Calculated properties

compound & symmetry & method & lowest ω_opt(Γ) (< 0 if imaginary) [cm^-1] \\
\hline
InSbSSe2 & P3m1 & rVV10 & 36.01 \\